- PtS (P42/m), +1% biaxial strain in the (100) plane: DFT (PBEsol) (remark: doubtful: the gap is so narrow that the bands may be crossed or inverted) computed smallest direct gap 0.181 eV; vs experimental value: PtS (tetragonal, B17, P42/mmc): band gap = 0.64 eV (polycrystal, thermal gap, p-type)
- C6H4F8N2O6 (P-1): HSE06+D3 computed smallest direct gap 6.386 eV